| Crystal | Case | Method | Remark | Result |
|---|---|---|---|---|
| 4H-SiC (P63mc) with a substitutional Tl concentration of 1.3×10²¹/cm³ (2.78% of C lattice sites) | r2SCAN cell dimensions of the dopant-free crystal, periodic neutral dopants, h site 4-fold coordinated by Si, local point group 3m, spin-orbit effects excluded | HSE06 on r2SCAN geometries | not checked against measurements; another form is close in energy, and other methods may prefer it | computed mean energy of the second-lowest majority-spin impurity band in the gap (above the valence band edge) 1.56 eV; computed bottom of the second-lowest majority-spin impurity band in the gap (above the valence band edge) 1.33 eV; computed top of the second-lowest majority-spin impurity band in the gap (above the valence band edge) 2.23 eV; filling of the second-lowest majority-spin impurity band in the gap 100 %; share on Tl of the second-lowest majority-spin impurity band in the gap 30 %; share on Tl's neighbors of the second-lowest majority-spin impurity band in the gap 25 % |
| 2H-WS2 (P63/mmc) with Mn on 4.17% of the W sites (7.7×10²⁰ cm⁻³) | bulk layered crystal, periodic array of neutral dopants, at the undoped r2SCAN+rVV10 lattice, site symmetry mm2, no spin-orbit coupling | TASK on r2SCAN+rVV10 geometries | not checked against measurements; another form is close in energy, and other methods may prefer it; the valence band edge is ill-defined | computed mean energy of the second-lowest majority-spin impurity band in the gap (above the valence band edge) 0.61 eV; computed bottom of the second-lowest majority-spin impurity band in the gap (above the valence band edge) 0.50 eV; computed top of the second-lowest majority-spin impurity band in the gap (above the valence band edge) 0.69 eV; filling of the second-lowest majority-spin impurity band in the gap 0.0 %; share on Mn of the second-lowest majority-spin impurity band in the gap 30 %; share on Mn's neighbors of the second-lowest majority-spin impurity band in the gap 30 % |